First-principles data

Mg₂VO₃ in P3̄m1
functional: r2SCAN+U
mean on-site interatomic force constant (IFC) for Mg: 188 N/m
mean on-site interatomic force constant (IFC) for V: 243 N/m
mean on-site interatomic force constant (IFC) for O: 197 N/m

wadeite-type Rb₂SnSi₃O₉
functional: r²SCAN
mean on-site interatomic force constant (IFC) for Rb: 38 N/m
mean on-site interatomic force constant (IFC) for Sn: 465 N/m
mean on-site interatomic force constant (IFC) for Si: 752 N/m
mean on-site interatomic force constant (IFC) for O: 332 N/m

ZrGeF₆ in P2/c
functional: r2SCAN+rVV10
mean on-site interatomic force constant (IFC) for Zr: 428 N/m
mean on-site interatomic force constant (IFC) for Ge: 166 N/m
mean on-site interatomic force constant (IFC) for F: 118 N/m

AlGeP in P3m1
functional: r²SCAN
mean on-site interatomic force constant (IFC) for Al: 168 N/m
mean on-site interatomic force constant (IFC) for Ge: 200 N/m
mean on-site interatomic force constant (IFC) for P: 190 N/m